(0 0 1)-oriented cubic InNb4Se4Te4 surface in F-43m, no. 216, 5.5 Å thin film by r2SCAN+D3(BJ)-ATM (remark: doubtful: it includes the strain energy of another functional's geometry) → specific surface energy 0.4 J/m2